DFT results

DFT-HSE06 predicts that a magnesium–carbon defect pair (Mg$_{\mathrm{B}}$–C$_{\mathrm{B}}$) in h-BN (at the measured lattice, charge +1, spin 1/2, about C1 symmetry, nucleus: B with 3 N at 1.42 to 1.44 Å, 1.42 Å from the atom with the most spin) has a boron-11 quadrupole coupling constant (QCC) of 3.75 MHz, a nuclear quadrupole coupling asymmetry η of 0.14, a Voronoi spin population of the atom of -0.001 electrons, a s-projected spin magnetization within the atom's PAW sphere of -0.003 electrons and a p-orbital spin population in the atom's PAW sphere of -0.006 electrons.